Calculations on the reaction Ru(tmm)(CO)3 → Ru(tmm)(CO)2* + CO* (Ru(tmm)(CO)3 = tricarbonyl(trimethylenemethane)ruthenium) at a full inhibitor layer of bis(dimethylamino)dimethylsilane (bound by SiMe2(NMe2)2 → SiC6H17N2* + ½ H2; 1.9 per nm²), less one molecule per cell, on bare Ru(0001) slab (1.57 nm² cell) with r²SCAN+rVV10 (remark: not checked against measurements) yield a reaction energy (from the separated reactants to the adsorbed products) of -3.50 eV. Calculations on the bond scission of adsorbed CH₂CNHCH that gives CH₂CNHC* and H* on rhodium (111) with optB88-vdW//rev-vdW-DF2 (remark: not checked against measurements) yield a reaction energy (each species adsorbed separately) of 0.27 eV. With RPBE//rev-vdW-DF2, we obtain for HBr* dissociation to Br* and H* on the W(110) surface (remark: not checked against measurements) a reaction energy (each species adsorbed separately) of -2.34 eV. Calculations on HI* dissociation to H* and I* on the Mo(321) surface with rev-vdW-DF2 (remark: not checked against measurements) yield a reaction energy (each species adsorbed separately) of -2.47 eV. Calculations on the reaction Ti(CH3CH(CH3)O)4* → Ti(CH3CH(CH3)O)3* + CH3CH(CH3)O* on Si-terminated C54-TiSi2(111) with rev-vdW-DF2 (remark: this method puts whole depositions too far uphill) yield a reaction energy (each species adsorbed separately) of -0.16 eV. Calculations on the reaction O-[C10H23Si]* + Ru(EtCp)2 → O-Ru(EtCp)* + [C10H23Si]EtCp (Ru(EtCp)2 = bis(ethylcyclopentadienyl)ruthenium) at a full inhibitor layer of (dimethylamino)dimethyl(octyl)silane (bound by SiMe2(nOct)(NMe2) + H* → SiC10H23* + C2H7N; 0.7 per nm²) on methyl-functionalized amorphous SiO₂ (model of SiOCH) with 2.8 Si-CH₃/nm² and 1.4 OH/nm² (1.45 nm² cell) with HSE06-D3(BJ)//r²SCAN+rVV10 (remark: not checked against measurements; one patch of a glass that a learned potential made; the slab may have a lower form) yield a reaction energy (from the separated reactants to the adsorbed products) of 3.14 eV and a reaction energy (from the separated reactants to the separated products) of 3.93 eV. Calculations on the reaction Si-C + NH3 → Si-NH2 + H-C of one molecule with one Si-C bond in amorphous hydrogenated silicon carbonitride (a-SiCN:H) containing 21 at.% hydrogen (Si₄₆N₃₂C₂₆H₂₈ model) (mean over 3 typical bonds) with rev-vdW-DF2 on r²SCAN+rVV10 geometries (remark: the same calculation in r2SCAN+rVV10 missed its lab check on reaction energies; the glass is a bond-switching model; this glass's gap and easiest reactions may be those of defects; many such bonds gave no path) yield a reaction energy (from the free gas and the empty glass, negative if favourable) of 0.65 eV. With rev-vdW-DF2//r²SCAN+rVV10, we obtain for the reaction AsH2* + H* → AsH* + H2(g) (elimination from an adsorbed fragment; the group's H leaves with the other site's H) at two neighbouring rebonded atoms at a step's foot (Si-AsH2 and Si-H) on otherwise hydrogen-covered silicon (001)-(2×1) surface with SB steps in the rebonded configuration (4.73 nm² cell) (remark: not checked against measurements) a reaction energy (to the separated products, at the best site found) of 1.02 eV.